Calculated properties

Formula	Symmetry	System	Method	Result
ZrSn2S3Se3	P3m1	-0.5% biaxial strain in the (0001) plane	HSE06+D3(BJ)	lowest optical phonon frequency at Γ (imaginary shown as negative) 24.47 cm-1
ordered Mg0.5Cd0.25Zn0.25S	P-4m2	-	r2SCAN+D4	lowest optical phonon frequency at Γ (imaginary shown as negative) 54.81 cm-1; mean electronic dielectric constant ε_∞ 4.535; static refractive index n(0) averaged over directions 2.130; optical birefringence (extraordinary minus ordinary) -0.015